- InGaZnO4 (amorphous, quench rate = 270 K/ps), Ga atom (bonded to 6 O at 1.88 to 2.34 Å), defect-free, quenched sample 4: HSE06 on r2SCAN geometries (remark: such values missed their lab check; a learned potential made the glass; the sign means little, as η is near 1) quadrupole coupling C_Q of ⁷¹Ga 25.2 MHz
- amorphous-phase Ga2O3, Ga atom (bonded to 4 O; to 5 O without the defect; 2.43 Å from the defect) at interstitial H (charge +1; as a hydroxyl; nearest metals Ga at 2.4 Å, Ga at 2.5 Å, Ga at 2.6 Å, Ga at 2.7 Å and Ga at 3.2 Å): HSE06 on r2SCAN geometries (remark: such values missed their lab check; a learned potential made the glass) quadrupole coupling C_Q of ⁷¹Ga 12.9 MHz